Simulation summary

InP (space group P63mc), I2 stacking fault on (0001), repeated every 48 Å; HSE06 on r2SCAN geometries; calculated band gap without the fault: 1.416 eV
SiC (space group F-43m), antiphase boundary on (110), after sliding sideways from the ideal structure, under 2% tensile biaxial strain in the plane, repeated every 29 Å; HSE06 on r2SCAN geometries (remark: not checked against measurements); calculated band gap without the fault: 2.073 eV
GaP (space group F-43m, no. 216), coherent twin boundary with (111) as the twin plane, a rotation twin, under 2% compressive biaxial strain in the plane, repeated every 35 Å; r2SCAN (remark: not checked against measurements); calculated band gap without the fault: 1.659 eV
GaAs (space group F-43m, no. 216), (111) ISF, under 3% tensile strain along the plane's normal, counting the work against that constant stress, repeated every 47 Å; TASK on r2SCAN geometries (remark: not checked against measurements); calculated band gap without the fault: 1.306 eV
ZnO (space group P63mc, no. 186), deformation-type intrinsic stacking fault (I2) on (0001), under 2% tensile biaxial strain in the plane, repeated every 51 Å; TASK on r2SCAN geometries (remark: not checked against measurements); calculated band gap without the fault: 2.267 eV
BN (space group F-43m, no. 216), (111) ISF, under 2% compressive biaxial strain in the plane, repeated every 48 Å; HSE06 on r2SCAN geometries (remark: not checked against measurements); calculated band gap without the fault: 5.782 eV
CdSe (space group P63mc, no. 186), IDB* inversion domain boundary on (11-20), after sliding sideways from the ideal structure, repeated every 30 Å; r2SCAN (remark: not checked against measurements); calculated band gap without the fault: 1.111 eV
ZnTe (space group F-43m, no. 216), (111) ISF, under 3% tensile strain along the plane's normal, counting the work against that constant stress, repeated every 51 Å; HSE06 on r2SCAN geometries (remark: not checked against measurements); calculated band gap without the fault: 2.009 eV
InSb (space group F-43m, no. 216), shifted (110) antiphase boundary, after sliding sideways from the ideal structure, repeated every 30 Å; HSE06 on r2SCAN geometries (remark: not checked against measurements; the cell has little or no gap); calculated band gap without the fault: 0.250 eV
AlSb (space group F-43m), antiphase boundary on (110), after sliding sideways from the ideal structure, under 3% tensile strain along the plane's normal, counting the work against that constant stress, repeated every 32 Å; r2SCAN (remark: not checked against measurements); calculated band gap without the fault: 1.307 eV
ZnS (space group F-43m, no. 216), (111) ISF, under 2% tensile biaxial strain in the plane, repeated every 52 Å; TASK on r2SCAN geometries (remark: not checked against measurements); calculated band gap without the fault: 3.640 eV
BeTe (space group F-43m, no. 216), shifted (110) antiphase boundary, after sliding sideways from the ideal structure, repeated every 30 Å; TASK on r2SCAN geometries (remark: not checked against measurements); calculated band gap without the fault: 3.165 eV
BP (space group F-43m, no. 216), (112) APB, mean of two inequivalent boundaries, repeated every 30 Å; r2SCAN (remark: not checked against measurements); calculated band gap without the fault: 1.410 eV
Ge (space group Fd-3m, no. 227), coherent twin boundary with (111) as the twin plane, under 2% compressive biaxial strain in the plane, repeated every 36 Å; HSE06 on r2SCAN geometries (remark: not checked against measurements); calculated band gap without the fault: 0.692 eV
CdTe (space group F-43m, no. 216), (111) ISF, under 2% tensile biaxial strain in the plane, repeated every 52 Å; HSE06 on r2SCAN geometries (remark: not checked against measurements); calculated band gap without the fault: 1.320 eV
BAs (space group F-43m, no. 216), (110) APB, after sliding sideways from the ideal structure, under 3% tensile strain along the plane's normal, counting the work against that constant stress, repeated every 32 Å; TASK on r2SCAN geometries (remark: not checked against measurements); calculated band gap without the fault: 1.332 eV
GaSb (space group F-43m, no. 216), three-layer twin on (111), both faces together, repeated every 53 Å; HSE06 on r2SCAN geometries (remark: not checked against measurements); calculated band gap without the fault: 0.764 eV
InAs (space group P63mc, no. 186), (0001) extrinsic stacking fault, repeated every 53 Å; HSE06 on r2SCAN geometries; calculated band gap without the fault: 0.395 eV
CdS (space group F-43m, no. 216), (111) ISF, repeated every 47 Å; HSE06 on r2SCAN geometries; calculated band gap without the fault: 2.108 eV
BeO (space group P63mc, no. 186), IDB* inversion domain boundary on (10-10), under 3% compressive strain along the plane's normal, counting the work against that constant stress, repeated every 30 Å; HSE06 on r2SCAN geometries (remark: not checked against measurements); calculated band gap without the fault: 9.790 eV
GaN (space group F-43m, no. 216), shifted (110) antiphase boundary, repeated every 30 Å; TASK on r2SCAN geometries (remark: not checked against measurements); calculated band gap without the fault: 2.884 eV
Si (space group Fd-3m, no. 227), three-layer twin on (111), both faces together, repeated every 57 Å; HSE06 on r2SCAN geometries (remark: not checked against measurements); calculated band gap without the fault: 1.139 eV
C (space group Fd-3m), intrinsic stacking fault on (111), under 3% tensile strain along the plane's normal, counting the work against that constant stress, repeated every 49 Å; HSE06 on r2SCAN geometries (remark: not checked against measurements); calculated band gap without the fault: 5.176 eV
AlAs (space group F-43m, no. 216), (111) ISF, under 3% compressive strain along the plane's normal, counting the work against that constant stress, repeated every 45 Å; HSE06 on r2SCAN geometries (remark: not checked against measurements); calculated band gap without the fault: 1.830 eV
AlP (space group F-43m), inclusion of four hexagonally stacked layers on (111), both faces together, repeated every 51 Å; r2SCAN (remark: not checked against measurements); calculated band gap without the fault: 1.925 eV